Q: What does rev-vdW-DF2 give for SiGeC2 in Ama2?
A: The formation enthalpy is 0.8 eV/atom.

Q: What does DFT-PBEsol give for HfNb2O4 in I4_1/amd?
A: The near-Fermi-level density of states (DOS, window half-width ≈ 0.4 eV) is 0.304 states/eV per atom.

Task: estimate the N12 result for Cs2Rb3KAt6 in Cm.
Answer: theoretical energy gap 3.0 eV

Q: What does DFT-r2SCAN give for MgY3O in Pm-3m?
A: The lowest zone-center optical phonon frequency (negative if imaginary) is 130.6 cm⁻¹.

Task: estimate the PET-MAD-S 1.6 (machine-learned potential) result for SnSi7 in P-4m2 (under biaxial strain of +1.2% in the (001) plane).
Answer: atomic volume 22 Å³/atom

Task: estimate the DFT-HSE06 result for Sr4CdHgAs4 in Cm (under biaxial strain of -1% in the (001) plane).
Answer: lowest zone-center optical phonon frequency (negative if imaginary) 49.24 cm⁻¹

Task: estimate the r2SCAN+D3(BJ)+SOC result for Mg2HgZn2Se5 in R3m.
Answer: formation enthalpy -0.9 eV/atom

Task: estimate the DFT-r2SCAN result for ZnHfN2 in I4_1/amd.
Answer: average electron effective mass 0.39 m_0

Task: estimate the DFT-HSE06 result for AgBiOSe in P4/nmm ((110)-plane biaxial strain: +3%, cell clamped out of plane).
Answer: lowest zone-center optical phonon frequency (negative if imaginary) -57.43 cm⁻¹

Task: estimate the rVV10 result for TaNbO2I6 in Cm.
Answer: theoretical energy gap 0.7 eV

Q: What does LC-ωPBE give for AgInGeTeS3 in P1 (remark: doubtful: it includes the strain energy of another functional's geometry)?
A: The mixing enthalpy with respect to I-4 AgInGeS4 and I-4 AgInGeTe4 is 18.00 meV per atom.

Task: estimate the PET-MAD-S 1.6+D3(BJ) (machine-learned potential) result for FrRbAg2Te2 in P-3m1 (4.5 GPa).
Answer: atomic volume 31 Å³/atom

Q: What does DD-r2SCANH give for Mg3ZnS4 in R-3m?
A: The theoretical minimum direct band gap is 3.849 eV.

Task: estimate the Stillinger-Weber (force field) result for Cd5S3Te2 in C2.
Answer: atomic volume 28 Å³/atom

Q: What does DFT-r2SCAN give for AgCuCdSnSeS3 in P1?
A: The reciprocal of the direction-averaged inverse hole effective mass is 0.248 m_0, the maximum phonon frequency at Γ (simulation cell) is 316.4 cm⁻¹ and the mixing enthalpy with respect to I-4 AgCuCdSnSe4 and I-4 AgCuCdSnS4 is 1.784 meV per atom.

Q: What does DFT-r2SCAN give for Zn3Sn3Sb5P in Cm?
A: The formation enthalpy is -0.1 eV/atom.